InGaZnO₄ with an amorphous structure, In atom (bonded to 6 O; 3.92 Å from the defect) at an O vacancy holding one H (charge +1; as H on metal; the missing O was bonded to 1 In, 1 Ga and 1 Zn; nearest metals Ga at 1.7 Å, Zn at 2.1 Å, In at 2.3 Å, Zn at 2.8 Å and Zn at 3.0 Å) | DFT-r2SCAN (remark: not checked against measurements; a learned potential made the glass; without the cell's charged background, about 0.2 eV higher per unit of positive charge; with the core hole its sign may differ) | initial-state In 1s binding-energy shift (relative to its element's mean in the defect-free film): 0.32 eV | initial-state In 1s binding-energy shift (relative to the same atom without the defect): -0.11 eV